intermetallic Nb2WMo in Fm-3m by SevenNet-0 (machine-learned potential) -> volume per atom 17.0 Å3/atom
CsCuCdS2 in Cmme by r2SCAN+rVV10 -> volume per atom 26.3 Å3/atom